amorphous oxide with a metal composition of In:Ga:Zn = 1:4:1, In atom (with a share of the trapped electrons; neighbours O at 2.15, 2.16, 2.19, 2.39 and 2.43 Å; nearest metal In at 2.84 Å; 3.07 Å from the defect) at interstitial H (charge -1; as a hydroxyl; nearest metals Zn at 2.7 Å, In at 2.7 Å, In at 3.1 Å, Zn at 3.2 Å and Ga at 3.3 Å)
functional: r²SCAN ΔSCF
remark: not checked against measurements; a learned potential made the glass; metals trap two of the electrons, and in HSE06 such forms are almost never as stable as charge +1; without the cell's charged background, about 0.2 eV higher per unit of positive charge
In 3d core-level binding energy shift relative to the In average in the defect-free film: -0.18 eV

diamond cubic Si (Fd-3m), Bi on Si's site next to In on Si's site, charge 0, atom: In with 3 Si at 2.49 Å and 1 Bi at 2.79 Å, part of the defect
functional: r²SCAN ΔSCF
remark: such values missed their lab check, which had only other elements; one k-point can split like atoms by about 0.3 eV
ΔE_B(In 3d) relative to In_Si (q = -1): 0.64 eV
initial-state component of the In 3d XPS chemical shift, referenced to indium substituting for silicon in the -1 charge state: 0.62 eV
In 3d XPS shift due to final-state effects (referenced to indium substituting for silicon in the -1 charge state): 0.02 eV

In-Ga-O in the amorphous phase (In:Ga at. ratio 3:1), In atom (with a share of the trapped electrons; neighbours O at 2.12, 2.26, 2.41, 2.46 and 2.53 Å; nearest metal Ga at 3.24 Å; 1.85 Å from the defect) at an O vacancy (charge 0; the missing O was bonded to 2 In and 1 Ga; nearest metals In at 1.9 Å, In at 2.1 Å, Ga at 2.1 Å, In at 3.4 Å and In at 3.5 Å)
functional: r²SCAN ΔSCF
remark: not checked against measurements; a learned potential made the glass; it may ionize in a larger cell
In 3d core-level binding energy shift relative to the In average in the defect-free film: -0.43 eV

amorphous oxide with a metal composition of In:Ga:Zn = 3:2:1, In atom (with a share of the trapped electrons; neighbours O at 2.17, 2.18, 2.18 and 2.33 Å; nearest metal Ga at 2.68 Å; 1.81 Å from the defect) at an O vacancy (charge 0; the missing O was bonded to 1 In, 2 Ga and 1 Zn; nearest metals Ga at 1.8 Å, In at 1.8 Å, Zn at 2.5 Å, Ga at 2.5 Å and Ga at 3.5 Å)
functional: LAK ΔSCF on r²SCAN geometries
remark: not checked against measurements; a learned potential made the glass
In 3d core-level binding energy shift relative to the In average in the defect-free film: -0.06 eV

CuAu-I ordered In₀.₅Ga₀.₅As (No. 115), ruthenium incorporated on the gallium sublattice (Ru_Ga), In and Ga in alternate (001) planes (the real alloy is mostly random), charge +1, atom: In with 4 As at 2.62 to 2.67 Å, 4.2 Å from the defect
functional: r²SCAN ΔSCF
remark: such values missed their lab check, which had only other elements; one k-point can split like atoms by about 0.3 eV
In 3d core-level binding energy shift from the defect-free crystal: 0.13 eV
In 3d initial-state CLS vs. defect-free bulk: 0.19 eV
screening contribution to the In 3d binding-energy shift with respect to the pristine crystal: -0.06 eV

amorphous oxide with a metal composition of In:Ga:Zn = 5:1:6, In atom (with a share of the trapped electrons; neighbours O at 2.15, 2.18, 2.20, 2.27 and 2.31 Å; nearest metal Zn at 2.62 Å; 2.53 Å from the defect) at interstitial H (charge -1; as a hydroxyl; nearest metals Ga at 2.4 Å, In at 2.5 Å, Ga at 2.5 Å, Zn at 2.6 Å and Zn at 2.6 Å)
functional: HSE06 ΔSCF on r²SCAN geometries
remark: not checked against measurements; a learned potential made the glass; it may ionize in a larger cell; metals trap two of the electrons, and in HSE06 such forms are almost never as stable as charge +1; includes a lasting rearrangement of the glass; without the cell's charged background, about 0.2 eV higher per unit of positive charge
In 3d core-level binding energy shift relative to the In average in the defect-free film: -0.80 eV

all-amorphous HfO₂-on-In₃GaZn₂O₈ stack, In atom (bonded to 5 O at 2.05 to 2.32 Å; 2.2 Å from the defect's centre; 3.8 Å into the amorphous In3GaZn2O8 from the interface) at an O vacancy with added 2 H (charge +4; 2.1 Å into the amorphous In3GaZn2O8 from the interface) in a stack
functional: r²SCAN ΔSCF on HSE06 geometries
remark: atoms' shifts narrowly missed their lab check; one small model of the interface; includes a wider rearrangement of the stack; the passivant doesn't stay bonded at the defect
In 3d XPS peak shift toward higher binding energy from the average position inside the amorphous In₃GaZn₂O₈ before the defect is introduced: 1.35 eV

amorphous oxide with a metal composition of In:Ga:Zn = 2:1:3, In atom (neighbours O at 2.10, 2.16, 2.16, 2.45 and 2.47 Å; H at 1.83 Å; nearest metal Zn at 3.03 Å; 1.83 Å from the defect) at an O vacancy holding two H (charge 0; as two H on metals; the missing O was bonded to 4 In; nearest metals In at 2.2 Å, In at 2.3 Å, In at 2.4 Å, In at 2.8 Å and Zn at 3.0 Å)
functional: r²SCAN ΔSCF
remark: not checked against measurements; a learned potential made the glass
In 3d core-level binding energy shift relative to the In average in the defect-free film: -0.11 eV

amorphous In-Ga-Zn oxide (In:Ga:Zn = 4:1:1), In atom (with a share of the trapped electrons; neighbours O at 2.15, 2.18, 2.24, 2.27 and 2.30 Å; nearest metal In at 2.86 Å; 3.89 Å from the defect) at interstitial H (charge -1; as a hydroxyl; nearest metals Zn at 2.4 Å, In at 2.6 Å, In at 2.7 Å, In at 3.0 Å and In at 3.3 Å)
functional: HSE06 ΔSCF on r²SCAN geometries
remark: not checked against measurements; a learned potential made the glass; metals trap two of the electrons, and in HSE06 such forms are almost never as stable as charge +1; includes a lasting rearrangement of the glass; without the cell's charged background, about 0.2 eV higher per unit of positive charge
In 3d core-level binding energy shift relative to the In average in the defect-free film: -0.36 eV

a-InGaZnO₄ obtained at a quenching rate of 3 K ps⁻¹, In atom (with a share of the trapped electrons; neighbours O at 2.19, 2.19, 2.37 and 2.38 Å; nearest metal Ga at 2.64 Å; 4.89 Å from the defect) at an O vacancy holding one H (charge -1; as H on metal; the missing O was bonded to 1 In, 1 Ga and 1 Zn; nearest metals Zn at 1.7 Å, In at 2.0 Å, Ga at 2.6 Å, Ga at 3.4 Å and Ga at 3.6 Å)
functional: HSE06 ΔSCF on r²SCAN geometries
remark: not checked against measurements; a learned potential made the glass; metals trap two of the electrons, and in HSE06 such forms are almost never as stable as charge +1; without the cell's charged background, about 0.2 eV higher per unit of positive charge
In 3d core-level binding energy shift relative to the In average in the defect-free film: -0.31 eV

amorphous oxide with a metal composition of In:Ga:Zn = 2:1:1, In atom (with a share of the trapped electrons; neighbours O at 2.13, 2.19, 2.20, 2.27 and 2.37 Å; nearest metal In at 2.87 Å; 1.84 Å from the defect) at an O vacancy with one H 2.6 Å away (charge -1; as H on metal; the missing O was bonded to 3 In; the metals nearest to the vacant site are In at 1.7 Å, In at 1.8 Å, In at 2.3 Å, In at 3.1 Å and Ga at 3.4 Å)
functional: LAK ΔSCF on r²SCAN geometries
remark: not checked against measurements; a learned potential made the glass; it may ionize in a larger cell; metals trap two of the electrons, and in HSE06 such forms are almost never as stable as charge +1; without the cell's charged background, about 0.2 eV higher per unit of positive charge
In 3d core-level binding energy shift relative to the In average in the defect-free film: -0.70 eV

amorphous In-Zn oxide (In:Zn = 1:1), In atom (neighbours O at 2.11, 2.12, 2.15 and 2.15 Å; H at 1.88 Å; nearest metal In at 3.19 Å; 1.88 Å from the defect) at interstitial H (charge -1; as H on metal; nearest metals In at 1.9 Å, In at 2.0 Å, In at 2.6 Å, In at 3.2 Å and In at 3.5 Å)
functional: LAK ΔSCF on r²SCAN geometries
remark: not checked against measurements; a learned potential made the glass; usually not the lowest form at this charge; without the cell's charged background, about 0.2 eV higher per unit of positive charge
In 3d core-level binding energy shift relative to the In average in the defect-free film: -0.10 eV